First-principles data

Compound; Case; Functional; Remark; Result
unsupported 6-cation-layer Hf0.5Zr0.5O2 (101) slab cleaved from the tetragonal P42/nmc phase; indexed on a 3.6 × 3.6 × 5.2 Å cell, Hf and Zr in alternate planes, with 2 H2O taken up on each face, doped with 2 N for O and 1 O vacancy per 45 Å² cell, dopants in the outermost cation layer at the face with the higher vacuum level before doping; PBEsol on r2SCAN+rVV10 geometries; not checked against measurements; solution energy with NH3 consumed and H2O released 1.212 eV per N
free-standing α-Al2O3 in the corundum structure (R-3c, (0001) slab, thickness = 7 cation layers); indexed on a 4.8 × 4.8 × 13.0 Å cell, 2×2 cell, bare, doped with 2 N for O and 1 O vacancy per 78 Å² cell, dopants in the middle layers; one-shot HSE06 on r2SCAN+rVV10 orbitals and geometries; not checked against measurements; solution energy with NH3 consumed and H2O released 4.467 eV per N
a free-standing (001) film of 6 cation layers cut from monoclinic (P21/c) ZrO2; 2×1 cell, bare, doped with 2 N for O and 1 O vacancy per 54 Å² cell, dopants in the second cation layer; r2SCAN on r2SCAN+rVV10 geometries; "not checked against measurements; includes a move of the O vacancy to the surface"; "solution energy with NH3 consumed and H2O released 2.903 eV per N; dopant-induced shift in the vacuum-level step ΔE_vac (dopant side minus far side) -1.24 eV"
freestanding anatase (I41/amd) TiO2 (101) slab with 6 cation layers; 2×1 cell, bare, doped with 2 N for O and 1 O vacancy per 39 Å² cell, dopants in the middle layers; one-shot HSE06 on r2SCAN+rVV10 orbitals and geometries; not checked against measurements; solution energy with NH3 consumed and H2O released 2.408 eV per N